Simulation summary

Task: estimate the HSE06 result for Mg on Hf's site next to Sc on Hf's site in HfO2 (space group Pca21) (charge 0, spin 1/2, about C1 symmetry, nucleus: Hf with 7 O at 2.03 to 2.26 Å, 4.61 Å from the atom with the most spin) (remark: a lower, rearranged state exists; the electron may be partly the host's own).
Answer: spin density integrated over the atom's Voronoi cell 0.002 electrons and p-orbital spin population in the atom's PAW sphere 0.001 electrons